Simulation summary

When defect complex of a threefold-coordinated vacancy with adjacent tantalum and lanthanum impurities in HfO2 at Δμ(O) = −2.5 eV is calculated with VASP (PBEsol, Makov-Payne) (remark: Fermi level 2 eV below the conduction edge), the ΔEf is 2.48 eV.